Computed values

CrMo4 (R-3m); PBEsol; average DOS within approximately ±0.2 eV of the Fermi level: 0.676 states/eV per atom; Hill-averaged shear modulus GH: 121.1 GPa; Hill-averaged Young's modulus: 316.8 GPa; second-order elastic constant C11: 432.4 GPa; second-order elastic constant C12: 190.0 GPa; second-order elastic constant C13: 205.9 GPa
Au2In2SnSb (R3m); r2SCAN; average DOS within approximately ±0.2 eV of the Fermi level: 0.306 states/eV per atom
Sc2ZrGa (Pmmm); r2SCAN; average DOS within approximately ±0.2 eV of the Fermi level: 1.237 states/eV per atom; Fermi-surface average of vF: 2.319 10⁵ m/s; ħω_p (directional average): 3.464 eV; (ρλ)_avg over directions: 13.39 10⁻¹⁶ Ω m²
BaAu3B2 (P6/mmm); LDA; average DOS within approximately ±0.2 eV of the Fermi level: 0.383 states/eV per atom
MnP-type iridium monosilicide; HSE06 (remark: doubtful: the average over energy may be far from the value at the Fermi level itself, and can even change the other way); average DOS within approximately ±0.2 eV of the Fermi level: 0.240 states/eV per atom
ZrGeS3Te (P3m1); r2SCAN+rVV10; average DOS within approximately ±0.2 eV of the Fermi level: 0.184 states/eV per atom
MgCuSe2 (Cm); LAK; average DOS within approximately ±0.2 eV of the Fermi level: 0.587 states/eV per atom
Zn4Cu (I4/mmm), on the lattice of Pt4Cu; BEEF-vdW; average DOS within approximately ±0.2 eV of the Fermi level: 0.311 states/eV per atom
ordered Sr0.5Ca0.5N2 (C2); r2SCAN; average DOS within approximately ±0.2 eV of the Fermi level: 0.434 states/eV per atom
La2NiSb (Amm2); HSE06; average DOS within approximately ±0.2 eV of the Fermi level: 0.784 states/eV per atom; Fermi-surface average of vF: 2.499 10⁵ m/s; Hill-averaged shear modulus GH: 27.90 GPa; Hill-averaged Young's modulus: 72.34 GPa; Poisson's ratio (Voigt–Reuss–Hill average): 0.296; polycrystalline longitudinal sound velocity: 3.746 km/s
BaVNiP2 (I-4m2); LDA; average DOS within approximately ±0.2 eV of the Fermi level: 0.522 states/eV per atom; spin polarization near the Fermi level: 41.92 %; largest atomic spin magnetic moment: 0.857 Bohr magnetons
Y4AsP2Se (P2/m), under biaxial strain of +0.75% in the (001) plane; r2SCAN; average DOS within approximately ±0.2 eV of the Fermi level: 0.210 states/eV per atom; energy relative to the unstrained structure: 1.367 meV atom⁻¹; mean in-plane stress (negative in compression): 1.226 GPa
Sc2Ti2BiSb (I4mm); HSE06; average DOS within approximately ±0.2 eV of the Fermi level: 0.894 states/eV per atom
ReAg8 (I4/mmm), fixed RePt8 cell; r2SCAN; average DOS within approximately ±0.2 eV of the Fermi level: 0.456 states/eV per atom; spin polarization near the Fermi level: -30.36 %; largest atomic spin magnetic moment: 2.118 Bohr magnetons
Si2Ge3C (Imm2); LDA; average DOS within approximately ±0.2 eV of the Fermi level: 0.031 states/eV per atom
LaSc3N4 (P4/mmm); r2SCAN; average DOS within approximately ±0.2 eV of the Fermi level: 0.126 states/eV per atom
WGa2 (R-3m); HSE06; average DOS within approximately ±0.2 eV of the Fermi level: 0.425 states/eV per atom; Hill-averaged shear modulus GH: 55.17 GPa; Hill-averaged Young's modulus: 147.6 GPa; second-order elastic constant C11: 203.4 GPa; second-order elastic constant C12: 127.8 GPa; second-order elastic constant C13: 120.4 GPa
Ga4NSb3 (Pmm2); r2SCAN; average DOS within approximately ±0.2 eV of the Fermi level: 0.081 states/eV per atom
ScIrSi (P-62m); HSEsol; average DOS within approximately ±0.2 eV of the Fermi level: 0.237 states/eV per atom
VCrB2 (Amm2), P = 2.5 GPa; HSE12s; average DOS within approximately ±0.2 eV of the Fermi level: 0.318 states/eV per atom; Fermi-surface average of vF: 5.120 10⁵ m/s
ordered InAs0.2Sb0.8 (R3m), fixed Ga5AsSb4 cell; LDA; average DOS within approximately ±0.2 eV of the Fermi level: 0.030 states/eV per atom
Rh2CuGa (Fm-3m); WC; average DOS within approximately ±0.2 eV of the Fermi level: 1.004 states/eV per atom; Fermi-surface average of vF: 3.442 10⁵ m/s
YbHgSn (P6_3mc), under biaxial strain of +2% in the (0001) plane; r2SCAN-L (remark: doubtful); average DOS within approximately ±0.2 eV of the Fermi level: 0.162 states/eV per atom
Cu4P (I4/m), fixed Cu4As cell; PBEsol+D3(BJ); average DOS within approximately ±0.2 eV of the Fermi level: 0.318 states/eV per atom